Calculated properties

compound, space group, system, functional, remark, result
"substrate-free Hf₀.₅Zr₀.₅O₂ film with a thickness of 6 cation layers, cut parallel to the (001) plane of the polar Pca21 crystal", -, "2 F in place of one O at a substitution density of 1 per 26 Å² on each surface, polar axis [001], Hf and Zr occupying alternate planes, face polarity assigned from the original cut", r2SCAN+rVV10, "not checked against measurements; the film left that phase as it relaxed, and what it became depends on the search", average bond length d_avg of F coordinated to 2 metal atoms at the surface with negative polarization charge 2.13 Å; ⟨q_Bader⟩ of F bound to 2 cations at the P− face -0.76 e; average bond length d_avg of O coordinated to 2 metal atoms at the surface with negative polarization charge 1.95 Å; ⟨q_Bader⟩ of O bound to 2 cations at the P− face -1.18 e; average bond length d_avg of O coordinated to 3 metal atoms at the surface with negative polarization charge 2.10 Å; ⟨q_Bader⟩ of O bound to 3 cations at the P− face -1.31 e
gas-phase DEA channel GeH(CH=CH2) + e⁻ → GeH⁻ + C₂H₃, -, -, ωB97M-V//ωB97X-D3(BJ), not checked against measurements, minimum energy thermochemically required for the reaction at 0 K 2.08 eV
reaction TiCl4(g) + 2 SiHCl3(g) + 4 H2(g) → TiSi2(s) + 10 HCl(g), -, -, ωB97M-V with measured sublimation enthalpies and rev-vdW-DF2's formation energy of the solid, this method missed its lab check, enthalpy change of the reaction at 298 K 6.55 eV
clean TiN(100), -, "Si atom (in C3H9Si; bonded to 3 C, and to N of the surface) of the adsorbed product of the step SiMe3(NMe2) → SiMe3* + NMe2*, adsorbed at a surface density of 0.86 × 10¹⁴ per cm²", r2SCAN ΔSCF on r2SCAN+rVV10 geometries, not checked against measurements; the product may have lower forms, "initial-state part of the Si 2p3/2 shift (relative to Si bonded to N and 3 C in gaseous SiMe3(NMe2), after adding the adsorbate-free surface's work function) 0.65 eV"
gaseous SiFI2, -, name: fluorodiiodosilyl radical, ωB97M-V without VV10//ωB97X-D3(BJ), not checked against measurements, mean static electronic polarizability volume α′ 15.0 Å3
aqueous [WO₂Cl₂(OH)₂]²⁻ ion, -, "dist. oct., spin mult. 1", B3LYP-D4/C-PCM with no outer waters, -, distance from the most positive H to its bonded O atom 0.971 Å; ZPE 89.6 kJ mol⁻¹; CN(W) 6
a free-standing (010) film of 6 cation layers cut from monoclinic (P21/c) ZrO2, -, "1×2 cell, bare", r2SCAN+rVV10, not checked against measurements, average metal–oxygen bond distance for surface O bonded to 2 cations 1.99 Å; mean QTAIM charge of surface O with 2 nearest-neighbour cations -1.24 e; average metal–oxygen bond distance for surface O bonded to 4 cations 2.24 Å; mean QTAIM charge of surface O with 4 nearest-neighbour cations -1.38 e
non-crystalline Si₃N₄ with 4.3 surface NH₂ and 4.3 surface NH per square nanometer, -, "reaction [C5H7O2]* + HfCp(OMe)3 → OMe* + [C5H7O2]Hf(C5H5)(OMe)2 (HfCp(OMe)3 = (cyclopentadienyl)trimethoxohafnium) at a full inhibitor layer of acetylacetone (enol) (bound by Hacac + NH2* → C5H7O2* + NH3; 3.4 per nm²), less one molecule per cell,, simulation cell cross-section 1.16 nm²", r2SCAN+rVV10, not checked against measurements; its edge-sharing tetrahedra may be unusually reactive; one patch of a glass that a learned potential made; the slab has a lower form, ΔEr for forming the adsorbed products from the non-interacting reactants -1.85 eV; reaction energy from the separated reactants to the separated products -0.60 eV
reaction Al(acac)(CH3)2* → Al(acac)(CH3)* + CH3* on Al/Sc-terminated Al3Sc(111), -, acac: acetylacetonate, rev-vdW-DF2, -, "dTS(Al-C), breaking bond 2.94 Å; magnitude of the TS imaginary frequency with the slab atoms held fixed 56 cm^-1; net atomic Bader charges summed over the adsorbate in the transition state -2.47 e; ΔZPE‡ (forward) -0.02 eV"
NH₂O⁻-induced splitting of the Si–N bond of the water-solvated silicon nitride cluster SiF₃-NHSiH₃, -, "1 M etchant, 3 more waters treated explicitly, associative channel", ωB97M-V/SMD//B3LYP-D4, this method missed its lab check; ωB97M-V's Si-N barriers are far below those from measured etch rates, "free energy of activation ΔG_act (25 °C, max. rise from reactants or any prior minimum) 37.6 kJ mol⁻¹; log10 k (Eyring, per bond, k in s⁻¹, 25 °C, 1 M etchant) 6.2"
amorphous In-Zn oxide (In:Zn = 1:3), -, "O atom (bonded to 3 In and 1 Zn; to 2 In and 1 Zn without the defect; 3.57 Å from the defect) at an O vacancy (charge +2; the missing O was bonded to 4 In; nearest metals In at 2.2 Å, In at 2.5 Å, In at 2.6 Å, In at 2.6 Å and Zn at 2.9 Å)", HSE06 on r2SCAN geometries, such values missed their lab check; a learned potential made the glass, oxygen-17 quadrupolar coupling C_Q -2.56 MHz
rock-salt MgO, -, "N-for-O substitution (N_O), charge state +1, 2 unpaired electrons, free-carrier scattering neglected, defect concentration 1 × 10²⁰ cm⁻³", PBEsol (partly with r2SCAN force constants) + T-matrix and Boltzmann transport, the same calculation in r2SCAN missed its lab check on dopants that give free carriers; the defect's scattering is probably a little low; leaves out scattering by the defect's spin or reorientation; sensitive to a small gap between the defect's levels, drop in κ_lat at T = 300 K 33 %; excess thermal resistivity at 300 K 9.1 m K/kW
amorphous Al₂O₃ surface with an OH density of 7.2 nm⁻², -, "reaction [C6H5N]H* + Hf(NMe2)4 → [C6H5N]Hf(NMe2)3* + HNMe2 (Hf(NMe2)4 = tetrakis(dimethylamido)hafnium) at a full inhibitor layer of aniline (bound by aniline + OH* → C6H6N* + H2O; 4.5 per nm²), less one molecule per cell,, 10 Pa gas pressure, 1.11 nm² cell", transition-state theory on r2SCAN+rVV10, not checked against measurements; one patch of a glass that a learned potential made; the slab has a lower form; with estimated vibrations, "log10 of the site-normalised net rate (s⁻¹) at 150 °C, parallel reactions not considered -19.7; log10 of the site-normalised net rate (s⁻¹) at 250 °C, parallel reactions not considered -17.1; log10 of the site-normalised net rate (s⁻¹) at 350 °C, parallel reactions not considered -15.4"
amorphous SiO₂ surface with an OH density of 4.1 nm⁻², -, "reaction [CHO2]* + MoO2Cl2 → Cl* + [CHO2]MoO2Cl at a full inhibitor layer of HCOOH (bound by HCOOH + OH* → CHO2* + H2O; 4.1 per nm²), less one molecule per cell,, 10 Pa gas pressure, 1.45 nm² cell", transition-state theory on ωB97M-V//r2SCAN+rVV10, not checked against measurements; one patch of a glass that a learned potential made; the slab has a lower form; with estimated vibrations, "log10 of the first-order rate constant for reaction of the adsorbed species, in s⁻¹, at 400 °C 0.4"
Sn atom dissolved interstitially in amorphous AlN, -, "for q = +4, averaged over cells with only the lowest-energy site of each counted", r2SCAN meta-GGA, this method missed its lab check; a learned potential made the glass, separation of the tin atom from its closest neighbor 2.06 Å
elementary step cyclo[C(CH₂CH₃)(SiCl₂)CHCHCHCH]* → cyclo[C(CH₂CH₃)(SiCl)CHCHCHCH]* + Cl* on the Ni/Si-terminated NiSi(111) surface, -, -, rev-vdW-DF2, "this method missed its lab check; the saddle has no imaginary mode on a rigid slab; the barrier may be too low, as DFT didn't follow the whole path", activation energy from the adsorbed reactant 0.19 eV
the reaction ring-C6* → chain-C6* on Si-terminated tetragonal WSi2(112), -, "chain-C6: a chain of bare carbon atoms, ring-C6: a ring of bare carbon atoms", RPBE//rev-vdW-DF2, not checked against measurements; the surface itself rearranges; a pose that displaces a surface atom is lower, "reaction energy E_rxn, non-interacting separate adsorbates -1.66 eV"
the reaction cyclo[C(C(C)(CH3))CHCHC(CH2)CHCH]* → cyclo[C(C(C)(CH2))CHCHC(CH2)CHCH]* + H* on Ru(0001), -, -, harmonic transition-state theory on r2SCAN+rVV10//rev-vdW-DF2, the same calculation in rev-vdW-DF2 missed its lab check on barriers, "log₁₀ of the forward rate constant kf (s⁻¹) at 200 °C 5.6; log₁₀ of the forward rate constant kf (s⁻¹) at 300 °C 6.9; log₁₀ of the forward rate constant kf (s⁻¹) at 400 °C 7.7; log10(k_rev/s⁻¹) at 300 °C, per site at unit coverages 6.5"
amorphous In-Ga-Zn-O (In:Ga:Zn = 1:1:2), -, "O atom (neighbours Ga at 1.85 Å (which has 4 O), Zn at 1.96 Å (4 O), Zn at 2.06 Å (4 O), In at 2.27 Å (6 O); 2.86 Å from the defect) at an O vacancy (charge +2; the missing O was bonded to 1 In, 1 Ga and 2 Zn; nearest metals Zn at 2.4 Å, In at 2.4 Å, Zn at 2.6 Å, Ga at 2.8 Å and Ga at 3.6 Å)", r2SCAN with half a core hole, such values missed their lab check; a learned potential made the glass; includes a lasting rearrangement of the glass, O K-edge absorption onset shift relative to the same atom without the defect -0.29 eV; defect-induced shift of the same atom's O K-edge absorption centroid 0.20 eV
low-density amorphous structure of InGaZnO₄ at 5.24 grams per cubic centimetre, -, "O atom (neighbours Zn at 1.83 Å (which has 4 O), Zn at 1.95 Å (4 O), In at 2.13 Å (5 O); 2.4 Å from the defect) at interstitial H (charge -1; as H on metal; nearest metals In at 1.8 Å, In at 1.9 Å, Zn at 2.8 Å, Zn at 3.0 Å and Zn at 3.3 Å)", r2SCAN meta-GGA, "not checked against measurements; a learned potential made the glass; usually not the lowest form at this charge; includes a lasting rearrangement of the glass; without the cell's charged background, about 0.2 eV higher per unit of positive charge; with the core hole its sign may differ", "initial-state O 1s core-level shift (CLS) from the mean O binding energy in the defect-free film -0.82 eV; initial-state contribution to the O 1s binding energy shift, referenced to the same atom with no defect present -0.51 eV"
70-degree asymmetric boundary where the (1 -1 0) face of one C11b MoSi₂ grain meets the (5 -1 -12) face of another, -, -, r2SCAN meta-GGA, not checked against measurements, grain boundary formation energy 1.78 J m-2
Ta₅B₆, "Cmmm, #65", "at the r2SCAN equilibrium geometry, lattice constants ordered a < c < b", LAK + Boltzmann transport with a constant mean free path, the same calculation in r2SCAN missed its lab check, 1/(e·abs(mean RH)) at 295 K 2.18 ×10²² cm⁻³; 295 K Hall mobility per nm of MFP 2.22 cm2/V·s
gas-phase dissociative electron attachment e⁻ + Ir(Me-amd)(CO) → Ir(CO)⁻ + Me-amd, -, "Me-amd: N,N'-dimethylacetamidinato", r2SCAN-D4//ωB97X-D3(BJ), not checked against measurements, minimum energy thermochemically required for the reaction at 0 K 2.21 eV
gas-phase reaction SiCl3N(CH3)2 → CH3NCH2 + SiHCl3, -, -, transition-state theory on r2SCAN-D4//PBE0-D3(BJ) with Lindemann falloff, the same calculation in ωB97M-V missed its lab check on main-group rates, log₁₀ of the unimolecular rate constant k_uni (s⁻¹) at 300 °C in 100 Pa of N₂ -14.5
TiO₂ (amorphous), -, "reaction Ti-O + H2O → Ti-OH + H-O of one molecule with one Ti-O bond, activated complex at one 1.92 Å bond selected for a low-lying TS, attacked Ti centre with 5 O ligands, departing O linked to 3 Ti at 105° and 114° to that bond", r2SCAN+rVV10, a learned potential made the glass; other bonds change too; the attacked bond doesn't fully break, Bader atomic charge Q of the attacked titanium centre 2.30 e; q_Bader(leaving O) -1.30 e; q_Bader(O of the molecule) -1.26 e; atoms-in-molecules (AIM) net charge of the transferred hydrogen 0.66 e
amorphous Ta₂O₅ surface with an OH density of 4.7 nm⁻², -, "full inhibitor layer of pyridine (bound by pyridine → pyridine*), supercell area 1.27 nm², surface density 1.6 molecules per nm²", transition-state theory on optB88-vdW//r2SCAN+rVV10, r2SCAN+rVV10 missed its lab check on layers' densities and losses; one more molecule would fit; one patch of a glass that a learned potential made; the slab has a lower form, base-10 logarithm of the rate constant for desorption of the intact molecule in s⁻¹ at 150 °C 2.5; base-10 logarithm of the rate constant for desorption of the intact molecule in s⁻¹ at 250 °C 5.3; base-10 logarithm of the rate constant for desorption of the intact molecule in s⁻¹ at 350 °C 7.2; base-10 logarithm of the rate constant for desorption of the intact molecule in s⁻¹ at 450 °C 8.5
amorphous In-Zn oxide (In:Zn = 1:5), -, "O atom (neighbours Zn at 2.01 Å (which has 4 O), Zn at 2.02 Å (4 O), In at 2.07 Å (4 O), Zn at 2.13 Å (5 O); 2.55 Å from the defect) at an O vacancy (charge 0; the missing O was bonded to 3 In and 2 Zn; nearest metals In at 1.5 Å, Zn at 2.2 Å, Zn at 2.3 Å, In at 2.6 Å and In at 2.6 Å)", r2SCAN meta-GGA, "such values missed their lab check; a learned potential made the glass; the sign means little, as η is near 1", oxygen-17 quadrupolar coupling C_Q -2.49 MHz; electric field gradient asymmetry parameter 0.99
gaseous WHCl⁻, -, "sextet, anion of: chlorohydridotungsten", PBE0-D3(BJ)//ωB97X-D3(BJ), -, ΔE_elec (quartet − sextet) 0.52 eV
polar orthorhombic (Pca21) ZrO2 with Gd on 3.12% of the cation sites and F on 1.56% of the anion sites, -, "stress-free, one quasi-random Zr31GdO63F cell, single domain, axis 1 the long one and 3 along the polarization as counted from fluorite", r2SCAN meta-GGA, not checked against measurements, C44 84 GPa; C55 81 GPa; C66 117 GPa
polar Pca2₁ phase of ZrO₂ with 3.12 cat.% Sr and compensating vacancies on 1.56% of O sites, -, "(111) film with εxx = εyy = +2% in the film plane, one Zr₃₁SrO₆₃ SQS supercell, homogeneous reversal via space group Pbcm, O atoms traversing the cation planes", DFT-LDA, not checked against measurements, "polarization reversal barrier 141.8 meV per formula unit; energy difference between the reversed and initial states at fixed dopant positions -0.2 meV per formula unit; spontaneous polarisation along c, taken as half the switched charge 68.2 μC cm⁻²"
alpha-SnO, P4/nmm, "Zn on Sn's site, in the growth that favours it most, with chemical potentials relative to the elements of -0.41 eV for Zn and 0 eV for Sn", r2SCAN+rVV10 with HSE06 band edges, an unsure finite-size correction; not checked against measurements, charge-state 0 formation energy (EF at the VB maximum) 0.82 eV; charge-state -1 formation energy (EF at the VB maximum) 1.58 eV; formation energy with the Fermi level at midgap 0.82 eV
MeCpH adsorbed on Ir(111), -, MeCpH: 1-methylcyclopentadiene, rev-vdW-DF2, this method missed its lab check on binding energies, "G_ads (harmonic), 10 Pa, 200 °C -1.03 eV; G_ads (harmonic), 10 Pa, 300 °C -0.72 eV; G_ads (harmonic), 10 Pa, 400 °C -0.42 eV"